Calculated properties

* gas-phase reaction Zr(iPr)Cl3 → ZrHCl3 + propene: PBE0-D3(BJ) (remark: not checked against measurements; the saddle lies below the separated products) enthalpy of activation at 298 K (one step) 117.8 kJ mol⁻¹, single-step entropy of activation, ΔS‡, at 298 K and 1 bar -14 J/(mol K)
* amorphous Al2O3 with 7.2 OH/nm², reaction [C6H6N]* + MoO2Br2 → Br* + [C6H6N]MoO2Br at a full inhibitor layer of aniline (bound by aniline + OH* → C6H6N* + H2O; 4.5 per nm²), 10 Pa gas pressure, 1.11 nm² cell: transition-state theory on rev-vdW-DF2//r²SCAN+rVV10 (remark: not checked against measurements; from a constrained structure, not a true saddle; one patch of a glass that a learned potential made; the slab has a lower form; the top may be a constrained point on the way into the layer; with estimated vibrations) Arrhenius Ea of the reaction from the adsorbed state at 400 °C 1.70 eV, log10 of the surface reaction rate constant relative to the adsorbed state, k in s⁻¹, T = 400 °C -0.6, log10 γ (γ = reaction probability per collision) at 400 °C -17.0
* neutral Si–N hydrolysis of Si(NHSiH3)(NH2)2-NH2 (Si3N4 cluster model) in water, associative pathway in pure water, 3 extra explicit H2O: LC-ωPBE-D3(BJ)/SMD//B3LYP-D4 (remark: this method missed its lab check; in ωB97M-V/SMD it lies below a neighboring minimum, so is no barrier from that side) free energy of the H-transfer transition state TS3 relative to the isolated reactants at 25 °C -4.2 kJ mol⁻¹
* interstitial H near the a-Al2O3/a-In3GaZn2O8 interface, 3.2 Å from interface 1 in a-Al2O3, bonded to 1 O for q = +1 and to 3 Al for q = -1: TASK (remark: one site in one model; shallow levels aren't counted) stable charge state q for any EF in the a-In3GaZn2O8 gap 1 e
* reaction 4 Al3Ti(s) + TiCpCl3(g) → AlCl3(s) + 5 TiC(s) + 11 Al(s) + 5/2 H2(g): rev-vdW-DF2 (remark: this method missed its lab check, putting depositions too far uphill) ZPE-uncorrected reaction energy (electronic energies only) -3.36 eV, reaction free energy at 200 °C with each gas at 1 bar -4.58 eV, reaction free energy at 300 °C with each gas at 1 bar -4.71 eV, reaction free energy at 400 °C with each gas at 1 bar -4.83 eV
* free-standing (100) film of 7 cation layers cut from body-centred tetragonal (P42/mnm) GaN, indices in the a, b, c = 5.5, 5.5, 3.2 Å setting, adsorbate-free: r²SCAN+rVV10 (remark: not checked against measurements; the k-mesh can miss a band edge) ionisation energy (mean of both faces) 5.85 eV, electron affinity averaged over both surfaces 3.61 eV, calculated band-gap energy (counting any surface states) 2.24 eV
* MnP-type RhSi(011) slab with one Cl-for-Si substitution 4.2 Å from its Si-terminated surface, b < a < c setting: r²SCAN+rVV10 on rescaled rev-vdW-DF2 geometries (remark: the same calculation in rev-vdW-DF2 missed its lab check on pure metals) E_f(Cl_Si) vs. HCl(g) − 0.5 H2(g) and solid Si 3.56 eV
* NH3* dissociation to NH2* + H* at the (321) surface of molybdenum: harmonic transition-state theory on r²SCAN+rVV10//rev-vdW-DF2 (remark: the same calculation in rev-vdW-DF2 missed its lab check on barriers) log10 k_fwd (s⁻¹) at 200 °C 7.0, log10 k_fwd (s⁻¹) at 300 °C 7.9, log10 k_fwd (s⁻¹) at 400 °C 8.5, log₁₀(k_−1/s⁻¹), reverse step, per site with θ = 1 for each reacting adsorbate, T = 300 °C -5.1, log10 of the reactive sticking coefficient at 300 °C 0.0
* Si(111), with one Cl on each top Si atom, after adsorbing 6.9 Cl per nm², reaction HCl(g) → Cl(surface) + 1/2 H2(g), 1.15 nm² cell: HSE06//r²SCAN+rVV10 (remark: r2SCAN+rVV10 missed its lab check on metals; a rebuilt layer, which a real surface needn't reach) mean differential reaction energy over the range from zero to this coverage -0.09 eV
* a-In–Ga–Zn–O with cation ratio In:Ga:Zn = 1:2:1, Ga atom (bonded to 4 O; to 5 O without the defect; 2.35 Å from the defect) at an O vacancy holding two H (charge 0; as two H on metals; the missing O was bonded to 1 Ga and 3 Zn; nearest metals Zn at 1.7 Å, Zn at 1.9 Å, Zn at 1.9 Å, Ga at 2.4 Å and In at 3.5 Å): HSE06 on r²SCAN geometries (remark: such values missed their lab check; a learned potential made the glass; includes a lasting rearrangement of the glass) ⁷¹Ga quadrupole coupling C_Q (eQV_zz/h) 23.7 MHz
* a 4-atom Pt cluster on bare MgO(100), unreacted with the surface: r²SCAN+rVV10 (remark: this method missed its lab check; the flat form isn't level) energy of the heaped or upright form less the flat-lying form -1.79 eV
* a-In–Ga–Zn–O with cation ratio In:Ga:Zn = 5:1:6, O atom (bonded to 1 In and 3 Zn; 3.63 Å from the defect) at interstitial H (charge +1; as a hydroxyl; nearest metals Zn at 2.3 Å, Zn at 2.5 Å, In at 2.5 Å, In at 2.7 Å and In at 2.9 Å): HSE06 on r²SCAN geometries (remark: such values missed their lab check; a learned potential made the glass) ¹⁷O quadrupole coupling constant (C_Q) 2.35 MHz